Calculated properties

crystal  symmetry  system  functional  result
orthorhombic Sc3AuGa3 intermetallic  Imm2, orthorhombic  Au-197 Mossbauer data  DFT-r2SCAN  quadrupole splitting (Au) 3.75 mm/s; field gradient Vzz (Au) 35.3 ×10²¹ V/m²; field gradient's asymmetry (Au) 0.09
tetragonal lutetium iridium germanide (Lu5Ir4Ge10)  P4/mbm, tetragonal  Ir-193 Mossbauer data  DFT-r2SCAN  quadrupole splitting (Ir) -1.58 mm/s; field gradient Vzz (Ir) -9.53 ×10²¹ V/m²; field gradient's asymmetry (Ir) 0.67
trigonal Ca6IrPt intermetallic  P-31c, trigonal  Ir-193 Mossbauer data  DFT-r2SCAN  quadrupole splitting (Ir) 0.38 mm/s; field gradient Vzz (Ir) 2.48 ×10²¹ V/m²; field gradient's asymmetry (Ir) 0.00
tetragonal Sc4AuGa3 intermetallic  P4/mmm, tetragonal  Au-197 Mossbauer data  DFT-r2SCAN  quadrupole splitting (Au) -0.12 mm/s
tetragonal Pt5AuZn4 intermetallic  P4/mmm, tetragonal  Au-197 Mossbauer data  DFT-r2SCAN  quadrupole splitting (Au) -0.21 mm/s; field gradient Vzz (Au) -2.02 ×10²¹ V/m²; field gradient's asymmetry (Au) 0.00
tetragonal La2Pd4AuZn3 intermetallic  P-4m2, tetragonal  Au-197 Mossbauer data  DFT-r2SCAN  quadrupole splitting (Au) 0.00 mm/s; field gradient Vzz (Au) 0.016 ×10²¹ V/m²; field gradient's asymmetry (Au) 0.00
La2RhAuCd4  Amm2  197Au Mössbauer spectrum  DFT-r2SCAN  quadrupole splitting (Au) 3.76 mm/s; field gradient Vzz (Au) 34.3 ×10²¹ V/m²; field gradient's asymmetry (Au) 0.45
Sr6RhIr  Amm2  193Ir Mössbauer spectrum  r2SCAN+rVV10  quadrupole splitting (Ir) -0.82 mm/s; field gradient Vzz (Ir) -5.11 ×10²¹ V/m²; field gradient's asymmetry (Ir) 0.48
orthorhombic Ba2AuBi3 intermetallic  Pmm2, orthorhombic  Au-197 Mossbauer data  r2SCAN+rVV10  quadrupole splitting (Au) 2.90 mm/s; field gradient Vzz (Au) 25.3 ×10²¹ V/m²; field gradient's asymmetry (Au) 0.70
orthorhombic barium gold tin selenide (BaAu2SnSe4)  C2221, orthorhombic  Au-197 Mossbauer data  r2SCAN+rVV10  quadrupole splitting (Au) -4.40 mm/s; field gradient Vzz (Au) -41.2 ×10²¹ V/m²; field gradient's asymmetry (Au) 0.20
orthorhombic Sc2AuAl3 intermetallic  Pmm2, orthorhombic  Au-197 Mossbauer data  DFT-r2SCAN  quadrupole splitting (Au) 3.61 mm/s; field gradient Vzz (Au) 33.8 ×10²¹ V/m²; field gradient's asymmetry (Au) 0.21
monoclinic Mg8Au2Ga intermetallic  C2/m, monoclinic  Au-197 Mossbauer data  DFT-r2SCAN  quadrupole splitting (Au) 0.66 mm/s; field gradient Vzz (Au) 5.87 ×10²¹ V/m²; field gradient's asymmetry (Au) 0.61
tetragonal Ca2IrPt3Ga4 intermetallic  P-4m2, tetragonal  Ir-193 Mossbauer data  DFT-r2SCAN  quadrupole splitting (Ir) 2.56 mm/s; field gradient Vzz (Ir) 16.6 ×10²¹ V/m²; field gradient's asymmetry (Ir) 0.00
trigonal Mg3Au intermetallic  P-3c1, trigonal  Au-197 Mossbauer data  DFT-r2SCAN  quadrupole splitting (Au) -0.76 mm/s; field gradient Vzz (Au) -6.90 ×10²¹ V/m²; field gradient's asymmetry (Au) 0.50
hexagonal Mg3NiIr2In3 intermetallic  P-62m, hexagonal  Ir-193 Mossbauer data  DFT-r2SCAN  quadrupole splitting (Ir) 0.09 mm/s
orthorhombic gold fluoride (AuF)  Pnma, orthorhombic  Au-197 Mossbauer data  r2SCAN+rVV10  quadrupole splitting (Au) 0.42 mm/s; field gradient Vzz (Au) 3.96 ×10²¹ V/m²; field gradient's asymmetry (Au) 0.09
AuGe5Te4  Cm  197Au Mössbauer spectrum  r2SCAN+rVV10  quadrupole splitting (Au) -1.35 mm/s; field gradient Vzz (Au) -12.7 ×10²¹ V/m²; field gradient's asymmetry (Au) 0.07
Pd5AuH4  C2/m  197Au Mössbauer spectrum  DFT-r2SCAN  quadrupole splitting (Au) -0.07 mm/s
IrSn2  Cmce  193Ir Mössbauer spectrum  DFT-r2SCAN  quadrupole splitting (Ir) -0.38 mm/s; field gradient Vzz (Ir) -2.43 ×10²¹ V/m²; field gradient's asymmetry (Ir) 0.27
YIr2Ge2  I4/mmm  193Ir Mössbauer spectrum  DFT-r2SCAN  quadrupole splitting (Ir) -0.60 mm/s; field gradient Vzz (Ir) -3.90 ×10²¹ V/m²; field gradient's asymmetry (Ir) 0.00
orthorhombic AuSc4GeO  Cmcm, orthorhombic  Au-197 Mossbauer data  DFT-r2SCAN  quadrupole splitting (Au) 2.75 mm/s; field gradient Vzz (Au) 25.8 ×10²¹ V/m²; field gradient's asymmetry (Au) 0.16
Mg5PdAu2  Pbam  197Au Mössbauer spectrum  DFT-r2SCAN  quadrupole splitting (Au) 0.88 mm/s; field gradient Vzz (Au) 8.05 ×10²¹ V/m²; field gradient's asymmetry (Au) 0.45
tetragonal Ca2IrPt3Al4 intermetallic  P-4m2, tetragonal  Ir-193 Mossbauer data  DFT-r2SCAN  quadrupole splitting (Ir) 2.79 mm/s; field gradient Vzz (Ir) 18.1 ×10²¹ V/m²; field gradient's asymmetry (Ir) 0.00
SrIr2Al10  Cmcm  193Ir Mössbauer spectrum  DFT-r2SCAN  quadrupole splitting (Ir) 1.05 mm/s; field gradient Vzz (Ir) 6.47 ×10²¹ V/m²; field gradient's asymmetry (Ir) 0.58
tetragonal Al2IrCoFe2Ti2  P-4m2, tetragonal  Ir-193 Mossbauer data  DFT-r2SCAN  quadrupole splitting (Ir) 0.25 mm/s; field gradient Vzz (Ir) 1.60 ×10²¹ V/m²; field gradient's asymmetry (Ir) 0.00
triclinic C14H24AuKN2O6S2  P-1, triclinic  Au-197 Mossbauer data  r2SCAN+rVV10  quadrupole splitting (Au) -5.87 mm/s; field gradient Vzz (Au) -54.1 ×10²¹ V/m²; field gradient's asymmetry (Au) 0.37
monoclinic Sr2Pt2Au intermetallic  C2/c, monoclinic  Au-197 Mossbauer data  DFT-r2SCAN  quadrupole splitting (Au) -2.75 mm/s; field gradient Vzz (Au) -25.7 ×10²¹ V/m²; field gradient's asymmetry (Au) 0.20
SrIrGeSi2  I4mm  193Ir Mössbauer spectrum  DFT-r2SCAN  quadrupole splitting (Ir) -0.27 mm/s; field gradient Vzz (Ir) -1.76 ×10²¹ V/m²; field gradient's asymmetry (Ir) 0.00
monoclinic Ba2IrAu intermetallic  P21/m, monoclinic  Au-197 Mossbauer data  DFT-r2SCAN  quadrupole splitting (Au) 1.69 mm/s; field gradient Vzz (Au) 15.7 ×10²¹ V/m²; field gradient's asymmetry (Au) 0.34
tetragonal ytterbium silver gold silicide (YbAgAuSi2)  I-4m2, tetragonal  Au-197 Mossbauer data  DFT-r2SCAN  quadrupole splitting (Au) -0.77 mm/s; field gradient Vzz (Au) -7.28 ×10²¹ V/m²; field gradient's asymmetry (Au) 0.00
monoclinic YAuGa intermetallic  C2/m, monoclinic  Au-197 Mossbauer data  DFT-r2SCAN  quadrupole splitting (Au) 2.46 mm/s; field gradient Vzz (Au) 23.2 ×10²¹ V/m²; field gradient's asymmetry (Au) 0.09
Y3Ir2Ge2  Pbcm  193Ir Mössbauer spectrum  DFT-r2SCAN  quadrupole splitting (Ir) 4.51 mm/s; field gradient Vzz (Ir) 29.1 ×10²¹ V/m²; field gradient's asymmetry (Ir) 0.18